Simulation summary

Calculations on the Rb_Sr defect in strontium dialuminate [C2/c] (1/4 substitution) with DD-RSH-CAM yield a theoretical gap between filled and empty levels of 5.168 eV, a net spin moment of the cell of 1 μB and a largest spin moment on one atom of 0.750 μB.
Calculations on the Nb_Zr defect (next to 6 Te) in a sheet of ordered ZrSe0.5Te1.5 (1/12 substitution) with DFT-PBEsol yield a theoretical gap between filled and empty levels of 0.000 eV.
With DFT (LDA), we obtain for the Vac_Ta^{×} defect (site 1 of 3) in ordered Ta1.5Nb0.5O5 [P1] (calculated in a cell of 28 atoms) a theoretical gap between filled and empty levels of 0.960 eV.
With PBEsol+D3, we obtain for the Si_Ga defect (next to 1 In and 3 Se) in In2GaTeSe2 [P3m1] (25% Si doping) a theoretical gap between filled and empty levels of 0.000 eV.
Calculations on Zr substituting for Nb (site 2 of 2) in NbS3-I [P-1] (25% Zr) with DFT (LDA) yield a theoretical gap between filled and empty levels of 0.000 eV.
Calculations on the Vac_Ga^{×} defect (site 4 of 8) in Ga8P2As3Sb3 [Pm] (calculated in a cell of 32 atoms) with DFT-PBEsol yield a theoretical gap between filled and empty levels of 0.000 eV.
With DFT-r2SCAN, we obtain for the Sc_Y defect in La5Y3Sb8 [R-3m] (1/6 substitution) a theoretical gap between filled and empty levels of 0.000 eV.
Calculations on the In_Sn defect in Pb6Sn2S7Se [Pmmm] (1/4 substitution) with DFT-HSE06 yield a theoretical gap between filled and empty levels of 0.000 eV.
With DFT-HSE06, we obtain for the Vac_P^{×} defect (site 6 of 6) in Ga7P6Sb [R3m] (calculated in a cell of 42 atoms) a theoretical gap between filled and empty levels of 0.000 eV.
Calculations on the Cu_i^{×} defect in LaInPo2 [Amm2] (calculated in a cell of 24 atoms) with DFT-PBEsol yield a theoretical gap between filled and empty levels of 0.000 eV.
Calculations on Ta substituting for Sn (next to 4 S and 2 Se) in Nb2Sn3S6Se4 [P1] (1 in 6) with HSE06+D3(BJ) yield a theoretical gap between filled and empty levels of 0.000 eV.
With OFR2, we obtain for the As_S defect (site 2 of 2) in Ag2In2S3Te [C2] (1/12 substitution) a theoretical gap between filled and empty levels of 0.092 eV.
With rev-vdW-DF2, we obtain for a neutral Cu interstitial in ZnIn2GeO6 [R3] (40-atom cell) a theoretical gap between filled and empty levels of 0.000 eV.
Calculations on Hf substituting for Te in TeO3 [R-3c] (1 in 8) with DD-r2SCANH yield a theoretical gap between filled and empty levels of 0.000 eV, a net spin moment of the cell of 2 μB and a largest spin moment on one atom of 0.201 μB.
With DFT-HSE06, we obtain for the Lu_Mo defect in MgMoN2 [P6_3/mmc] (1/8 substitution) a theoretical gap between filled and empty levels of 0.000 eV.
With r2SCANh, we obtain for the Ti_Zn defect (site 4 of 4) in 8H-zinc sulfide (1/24 substitution) a theoretical gap between filled and empty levels of 1.490 eV, a net spin moment of the cell of 2 μB and a largest spin moment on one atom of 1.535 μB.